Simulation summary

La on Hf's site next to interstitial H in monoclinic HfO2 in P21/c (net spin 1 μB at charge -1 and 0 μB at charge -2, in a metastable form at charge -1) was studied in DFT (r2SCAN) (remark: one charge is never the lowest (negative U); the host also self-traps holes; from an extrapolated curve; such barriers missed their lab check, and real ones can be far lower), where its E$_b$,p (classical, CC diagram, q = -2 before capture) equals 0.07 eV.
A lattice vacancy (V$_{\mathrm{Ge}}$) in diamond-cubic Ge (net spin 1 μB at charge -1 and 2 μB at charge -2, in a metastable form at charge -1) was studied in hybrid DFT (HSE06) (remark: the spin is unsure; less sure for a partly filled level; depends on the cell's size; from an extrapolated curve; such barriers missed their lab check, and real ones can be far lower), where its E$_b$,p (classical, CC diagram, q = -2 before capture) equals 1.37 eV.
A silicon monovacancy neighboring an oxygen monovacancy (V$_{\mathrm{Si}}$–V$_{\mathrm{O}}$) in α-quartz SiO$_2$ in No. 154 (net spin 1 μB at charge +1 and 0 μB at charge 0) was studied in DFT (r2SCAN) (remark: one charge is never the lowest (negative U); such barriers missed their lab check, and real ones can be far lower), where its classical barrier to electron trapping by the defect in charge state +1, from configuration-coordinate curves equals 2.42 eV.
A nitrogen-on-gallium antisite defect (N$_{\mathrm{Ga}}$) in α-GaN (net spin 1 μB at charge -1 and 2 μB at charge -2) was studied in hybrid DFT (HSE06) (remark: the spin is unsure; from an extrapolated curve; such barriers missed their lab check, and real ones can be far lower), where its E$_b$,p (classical, CC diagram, q = -2 before capture) equals 1.51 eV.
Iron substituting for silicon (Fe$_{\mathrm{Si}}$) in β-Si$_3$N$_4$ in No. 176 (net spin 5 μB at charge -1 and 4 μB at charge -2) was studied in HISS (remark: such barriers missed their lab check, and real ones can be far lower), where its classical barrier to electron trapping by the defect in charge state -1, from configuration-coordinate curves equals 1.80 eV and its ΔE$_b$ for e⁻ capture (Marcus), initial charge state -1 equals 1.56 eV.
Arsenic substituting for oxygen (As$_{\mathrm{O}}$) in β-Ga$_2$O$_3$ (on the O site with 3 Ga neighbours at a mean 1.91 Å, net spin 1 μB at charge 0 and 0 μB at charge -1) was studied in DD-r²SCAN (remark: one charge is never the lowest (negative U); the host also self-traps holes; from an extrapolated curve; such barriers missed their lab check, and real ones can be far lower), where its E$_b$,p (classical, CC diagram, q = -1 before capture) equals 1.82 eV.
Se on Si's site next to a vacancy of Si in diamond cubic Si in Fd-3m (net spin 2 μB at charge 0 and 1 μB at charge -1) was studied in hybrid DFT (HSE06) (remark: the spin is unsure; from an extrapolated curve; such barriers missed their lab check, and real ones can be far lower), where its E$_b$,p (classical, CC diagram, q = -1 before capture) equals 1.67 eV.
Within DD-r²SCAN, Re on Zr's site in monoclinic ZrO2 in P21/c (net spin 0 μB at charge +3 and 1 μB at charge +2) (remark: the host also self-traps holes; such barriers missed their lab check, and real ones can be far lower) is found to have an E$_b$,p (classical, CC diagram, q = +2 before capture) of 0.21 eV and a Marcus barrier for valence-band hole capture by the +2 charge state of 0.16 eV.
Within DD-r²SCAN, phosphorus substituting for oxygen (P$_{\mathrm{O}}$) in InGaZnO$_4$ in No. 10 (with its cations ordered, on the O site with 3 In + 1 Zn neighbours at a mean 2.12 Å, net spin 0 μB at charge +7 and 1 μB at charge +6, in a metastable form at charge +6) (remark: it has rearranged away from the named sites; one charge is never the lowest (negative U); an unsure charge correction; from an extrapolated curve; such barriers missed their lab check, and real ones can be far lower) is found to have a classical barrier to electron trapping by the defect in charge state +7, from configuration-coordinate curves of 0.16 eV, a ΔE$_b$ for e⁻ capture (Marcus), initial charge state +7 of 0.09 eV and a Marcus barrier for valence-band hole capture by the +6 charge state of 0.21 eV.
An oxygen monovacancy (V$_{\mathrm{O}}$) in A-type La$_2$O$_3$ (on the O site with 6 La neighbours at a mean 2.73 Å, net spin 1 μB at charge +1 and 0 μB at charge 0) was studied in DD-r²SCAN (remark: such barriers missed their lab check, and real ones can be far lower), where its classical barrier to electron trapping by the defect in charge state +1, from configuration-coordinate curves equals 0.21 eV and its ΔE$_b$ for e⁻ capture (Marcus), initial charge state +1 equals 0.20 eV.
Within DD-r²SCAN, niobium substituting for silicon (Nb$_{\mathrm{Si}}$) in zinc-blende SiGe (an ordered alloy, net spin 0 μB at charge +1 and 1 μB at charge 0) (remark: one vibration describes it poorly; such barriers missed their lab check, and real ones can be far lower) is found to have an E$_b$,p (classical, CC diagram, q = 0 before capture) of 0.27 eV.
Within HISS, Rh on Al's site in α-Al2O3 in R-3c (net spin 1 μB at charge -1 and 2 μB at charge -2) (remark: the carrier changes its orbital on the way; such barriers missed their lab check, and real ones can be far lower) is found to have a classical barrier to electron trapping by the defect in charge state -1, from configuration-coordinate curves of 0.12 eV and a ΔE$_b$ for e⁻ capture (Marcus), initial charge state -1 of 0.13 eV.
Within hybrid DFT (HSE06), the silicon self-interstitial (Si$_{\mathrm{i}}$) in 4H-SiC (net spin 0 μB at charge +4 and 1 μB at charge +3, in a metastable form at charge +3) (remark: one charge is never the lowest (negative U); an unsure charge correction; such barriers missed their lab check, and real ones can be far lower) is found to have an E$_b$,p (classical, CC diagram, q = +3 before capture) of 1.23 eV.
Lithium substituting for indium (Li$_{\mathrm{In}}$) in cubic In$_2$O$_3$ (on the In site with 6 O neighbours at a mean 2.19 Å, net spin 1 μB at charge -1 and 0 μB at charge -2) was studied in hybrid DFT (HSE06) (remark: one charge is never the lowest (negative U); the carrier changes its orbital on the way; the host also self-traps holes; from an extrapolated curve; such barriers missed their lab check, and real ones can be far lower), where its E$_b$,p (classical, CC diagram, q = -2 before capture) equals 0.05 eV.
Within DD-r²SCAN, a zirconium monovacancy (V$_{\mathrm{Zr}}$) in HfZrO$_4$ in No. 7 (net spin 1 μB at charge -1 and 0 μB at charge -2) (remark: the host also self-traps holes; from an extrapolated curve; such barriers missed their lab check, and real ones can be far lower) is found to have an E$_b$,p (classical, CC diagram, q = -2 before capture) of 0.11 eV.
Silicon substituting for phosphorus (Si$_{\mathrm{P}}$) in zinc-blende InP (net spin 1 μB at charge 0 and 0 μB at charge -1) was studied in HISS (remark: such barriers missed their lab check, and real ones can be far lower), where its classical barrier to electron trapping by the defect in charge state 0, from configuration-coordinate curves equals 0.66 eV.
Y on Al's site next to a vacancy of Al in wurtzite AlN in P63mc (net spin 2 μB at charge +1 and 3 μB at charge 0, in a metastable form at charge +1) was studied in hybrid DFT (HSE06) (remark: the same atoms are lower as another defect; may be a broken-symmetry spin state; the spin is unsure; from an extrapolated curve; such barriers missed their lab check, and real ones can be far lower), where its E$_b$,p (classical, CC diagram, q = 0 before capture) equals 0.00 eV.
Within hybrid DFT (HSE06), tungsten substituting for tin (W$_{\mathrm{Sn}}$) in rutile SnO$_2$ (net spin 0 μB at charge +2 and 1 μB at charge +1) (remark: such barriers missed their lab check, and real ones can be far lower) is found to have a classical barrier to electron trapping by the defect in charge state +2, from configuration-coordinate curves of 0.00 eV, a ΔE$_b$ for e⁻ capture (Marcus), initial charge state +2 of 0.00 eV, an E$_b$,p (classical, CC diagram, q = +1 before capture) of 0.40 eV and a Marcus barrier for valence-band hole capture by the +1 charge state of 0.39 eV.